Crystal	Space group	Method	Calculated electronic band gap [eV]
tetragonal BeZn3S4	I-42m, #121	HSE06	4.02